Computed values

formula & symmetry & case & method & remark & result \\
\hline
gaseous Ru(dmae) & - & name: (2-dimethylaminoethoxo)ruthenium & binary-encounter-Bethe (BEB) theory on G0W0 levels//ωB97X-D3(BJ) & not checked against measurements; a ground state's spin is unsure & rate coefficient for ionization by electron impact (Maxwell–Boltzmann distribution, k_BT_e = 2 eV) 3.9e-15 m³/s; rate coefficient for ionization by electron impact (Maxwell–Boltzmann distribution, k_BT_e = 3 eV) 1.6e-14 m³/s; rate coefficient for ionization by electron impact (Maxwell–Boltzmann distribution, k_BT_e = 5 eV) 6.2e-14 m³/s; rate coefficient for ionization by electron impact (Maxwell–Boltzmann distribution, k_BT_e = 10 eV) 2.3e-13 m³/s \\
TiSi2 & Cmcm & free-standing 0.45 nm diameter [100] nanowire, 4 atoms per repeat, as TiSi3 & r2SCAN meta-GGA & partly reconstructed from the ideal cut; magnetic here, unlike the bulk, perhaps spuriously & average relaxation-induced bond strain with respect to the ideal as-cut geometry 0.1 %; maximum wire width measured from nucleus to nucleus 3.3 angstrom \\
gaseous WCl4(py) & - & name: tetrachloro(pyridine)tungsten & ωB97M-V//ωB97X-D3(BJ) & not checked against measurements & adiabatic electron affinity EA_ad 2.06 eV \\
zinc-blende Si0.5Ge0.5 & F-43m & vanadium on the Si site, an ordered alloy, charge -1, spin 1, about Td symmetry, nucleus: Si with 4 Ge at 2.39 to 2.41 Å, 3.94 Å from the atom with the most spin, mean of 12 alike & HSE06 hybrid DFT & - & Voronoi spin population of the atom -0.001 electrons; PAW-sphere s spin population of the atom 0.002 electrons; p-orbital spin population in the atom's PAW sphere 0.001 electrons; atomic d spin population ρ_d (PAW sphere) -0.001 electrons \\
Mg4 cluster on Mo(110) & - & prior to any reaction with the substrate & RPBE & the same calculation in r2SCAN+rVV10 missed its lab check; a larger cell may hold a lower, longer shape & total energy difference, heaped or upright configuration minus flat-lying configuration 1.24 eV \\
Al(CH3CH(CH2)CH3)2Cl adsorbed on Al-terminated NiAl(100) & - & - & optB88-vdW//rev-vdW-DF2 & the same calculation in rev-vdW-DF2 missed its lab check & chemisorption or physisorption energy (negative if bound) -2.41 eV; formation energy (reference phases: Al(s), CH4(g), HCl(g), H2(g)) 1.36 eV \\
cubic zinc-blende AlN with 12.5% of the cations substituted by Zn and 12.5% by Sn & - & no applied stress, one SQS realization with cell contents Al36Zn6Sn6N48 & r²SCAN+rVV10 & - & ECN(Al) 4.0; average bond distance of Al to its bonded neighbors 1.895 angstrom; ECN(Sn) 4.0; average bond distance of Sn to its bonded neighbors 2.047 angstrom; ECN(Zn) 3.9; average bond distance of Zn to its bonded neighbors 2.028 angstrom \\
hafnium oxide HfO2 & Pca2_1 & defect pair of Mg on the Hf site and N on the O site, defect charge +2, O site with CN = 3, C1 point symmetry & r2SCAN meta-GGA & - & average distance between the defect N atom and 2 neighboring O atoms 1.360 angstrom; total magnetic moment (spin contribution) 1 μ_B \\